[DFT-HSE06] GaB2As2P [Amm2]: calculated band gap = 0.61 eV
[DFT-PBEsol] Zn2SeTe [R3m], +2% uniaxial strain along [0001]: energy relative to the unstrained cell = 2.593 meV/atom, uniaxial stress, positive in tension = 1.752 GPa
[DFT-PBEsol] Pd-Cu-Sn compound Pd2CuSn [P21/m], on the lattice of Ag2CuSn: mean distance to the nearest neighbour = 2.733 Å, mean distance from the Pd site to its 12 nearest neighbours = 2.914 Å
[MACE-MPA-0+D3(BJ) (machine-learned potential)] zinc-blende aluminium phosphide [F-43m], +1.5% uniaxial strain along [001]: energy relative to the unstrained cell = 1.009 meV/atom, uniaxial stress, positive in tension = 1.093 GPa
[SevenNet-0 (machine-learned potential)] nickel zinc oxide (Ni4ZnO5) [Immm], +3% biaxial strain in the (001) plane, other dimensions held: energy relative to the unstrained cell = 21.51 meV/atom, mean in-plane stress, positive in tension = 11.97 GPa
[DFT-PBEsol] ordered TiTa0.5Nb0.5Co4 [R3m], +4.5% uniaxial strain along [11-20] (remark: doubtful): energy relative to the unstrained cell = 22.88 meV/atom
[DFT-PBEsol] cubic aluminium fluoride, +0.75% biaxial strain in the (111) plane: static permittivity = 4.8; vs measured: unstrained AlF3 (R-3c): static permittivity 6
[DFT (LDA)] gold gallium sulfide (AuGaS2) [P-6m2]: volume = 21.9 Å³/atom
[DFT-HSE06] AlVTe4, sheet (remark: not the ground state): net moment = 0.15 μB/atom
[MACE-MPA-0 (machine-learned potential)] CdTiSb2 [P3m1] (remark: doubtful: it relaxed to a cell whose proportions differ from the given one's by over 8%): lowest optical phonon at the zone centre (negative if imaginary) = 36.88 cm⁻¹
[DFT-r2SCAN] niobium monohydride [I4/mmm], -1.5% biaxial strain in the (001) plane: lowest optical phonon at the zone centre (negative if imaginary) = 397.0 cm⁻¹
[DFT (LDA)] NiSe [P42/mmc], -1.5% uniaxial strain along [001] (remark: doubtful: the average over energy may be far from the value at the Fermi level itself, and can even change the other way): density of states within about 0.2 eV of the Fermi level = 0.609 states/eV per atom